Q: What does LDA give for Ba₂CaB₂Se₄S₂ [P1̄] (remark: doubtful: it includes the strain energy of another functional's geometry)?
A: The mixing enthalpy with respect to C2/m Ba₂CaB₂S₆ and C2/m Ba₂CaB₂Se₆ is -2.766 meV per atom.